{"compound": "YOF", "space_group": "P21/c", "system": "Hf on Y's site", "method": "r2SCAN with HSE06 band edges", "transition level above valence band (+1/0) [eV]": 5.71, "transition level below conduction band (+1/0) [eV]": 0.95, "transition level above valence band (0/-1) [eV]": 5.96, "transition level below conduction band (0/-1) [eV]": 0.70}
{"compound": "orthorhombic BaHgSe2", "space_group": "Pmc2_1, no. 26", "system": "Eu incorporated on the Hg sublattice, crystallographic site 2b, atomic coordinates (0.5, 0.14, 0.51)", "method": "r2SCAN+rVV10 with HSE06 band edges", "transition level above valence band (+1/0) [eV]": 0.60, "transition level below conduction band (+1/0) [eV]": 0.96}
{"compound": "orthorhombic Cd3TeS2", "space_group": "Fdd2, no. 43", "system": "S vacancy, position 8a, x/a = 0, y/b = 0, z/c = 0.14", "method": "r2SCAN+rVV10 with HSE06 band edges", "remark": "further charges may be stable", "transition level above valence band (+2/0) [eV]": 0.82, "transition level below conduction band (+2/0) [eV]": 0.85}
{"compound": "orthorhombic Al4SnO7", "space_group": "Pmn2_1, no. 31", "system": "In incorporated on the Sn sublattice", "method": "hybrid DFT (HSE06)", "transition level above valence band (+1/0) [eV]": 1.01, "transition level below conduction band (+1/0) [eV]": 3.66, "transition level above valence band (0/-1) [eV]": 2.36, "transition level below conduction band (0/-1) [eV]": 2.31}
{"compound": "LuY3O6", "space_group": "C2", "system": "Y vacancy, site 4c at 0.0 0.28 0.25", "method": "r2SCAN with HSE06 band edges", "transition level above valence band (+2/+1) [eV]": 0.87, "transition level below conduction band (+2/+1) [eV]": 4.72, "transition level above valence band (+1/0) [eV]": 1.10, "transition level below conduction band (+1/0) [eV]": 4.50, "transition level above valence band (-2/-3) [eV]": 1.92, "transition level below conduction band (-2/-3) [eV]": 3.67}
{"compound": "hexagonal YInO3", "space_group": "P6_3cm, no. 185", "system": "In vacancy", "method": "hybrid DFT (HSE06)", "transition level above valence band (+3/+1) [eV]": 0.87, "transition level below conduction band (+3/+1) [eV]": 2.72, "transition level above valence band (+1/0) [eV]": 1.20, "transition level below conduction band (+1/0) [eV]": 2.38, "transition level above valence band (0/-1) [eV]": 1.72, "transition level below conduction band (0/-1) [eV]": 1.87}
{"compound": "MgCd7Te8", "space_group": "F-43m", "system": "N on Te's site, site 16e at 0.12 0.12 0.12", "method": "r2SCAN+rVV10 with HSE06 band edges", "transition level above valence band (0/-1) [eV]": 0.09, "transition level below conduction band (0/-1) [eV]": 1.67}
{"compound": "cubic Sc2O3", "space_group": "Ia-3", "system": "interstitial H", "method": "hybrid DFT (HSE06)", "transition level above valence band (+1/-1) [eV]": 3.79, "transition level below conduction band (+1/-1) [eV]": 1.92}
{"compound": "stannite Cu2ZnGeS4", "space_group": "I-42m, no. 121", "system": "Li incorporated on the Zn sublattice", "method": "hybrid DFT (HSE06)", "transition level above valence band (0/-1) [eV]": 0.09, "transition level below conduction band (0/-1) [eV]": 1.55}
{"compound": "cristobalite-type BAsO4", "space_group": "I-4, no. 82", "system": "B vacancy", "method": "r2SCAN with HSE06 band edges", "remark": "further charges may be stable", "transition level above valence band (-2/-3) [eV]": 5.01, "transition level below conduction band (-2/-3) [eV]": 1.85}
{"compound": "alpha-Mg2GeO4", "system": "Ge interstitial", "method": "hybrid DFT (HSE06)", "transition level above valence band (+2/0) [eV]": 4.22, "transition level below conduction band (+2/0) [eV]": 1.26}
{"compound": "monoclinic LaSiP3", "space_group": "P2_1/c, no. 14", "system": "P vacancy, at (0.32, 0.71, 0.74) on a 4e lattice site", "method": "hybrid DFT (HSE06)", "remark": "further charges may be stable", "transition level above valence band (+1/0) [eV]": 1.25, "transition level below conduction band (+1/0) [eV]": 0.02}
{"compound": "Ca6Sb2AsP", "space_group": "P21/c", "system": "Sb vacancy", "method": "r2SCAN+rVV10 with HSE06 band edges", "transition level above valence band (+3/+2) [eV]": 0.35, "transition level below conduction band (+3/+2) [eV]": 1.34, "transition level above valence band (+2/+1) [eV]": 0.84, "transition level below conduction band (+2/+1) [eV]": 0.85, "transition level above valence band (+1/0) [eV]": 1.44, "transition level below conduction band (+1/0) [eV]": 0.25}
{"compound": "trigonal Li3HoSb2", "space_group": "P-3m1, no. 164", "system": "Sb interstitial", "method": "hybrid DFT (HSE06)", "remark": "further charges may be stable; 4f levels left out", "transition level above valence band (0/-1) [eV]": 0.00, "transition level below conduction band (0/-1) [eV]": 0.14}
{"compound": "CsTeSe3", "space_group": "P21/c", "system": "F on Se's site, site 4e at 0.12 0.6 0.47", "method": "hybrid DFT (HSE06)", "remark": "further charges may be stable", "transition level above valence band (+1/0) [eV]": 0.30, "transition level below conduction band (+1/0) [eV]": 1.00, "transition level above valence band (0/-1) [eV]": 0.44, "transition level below conduction band (0/-1) [eV]": 0.86}
{"compound": "monoclinic SnSiSe3", "space_group": "P2_1/c, no. 14", "system": "Al incorporated on the Si sublattice", "method": "r2SCAN+rVV10 with HSE06 band edges", "remark": "further charges may be stable", "transition level above valence band (0/-1) [eV]": 0.26, "transition level below conduction band (0/-1) [eV]": 1.95}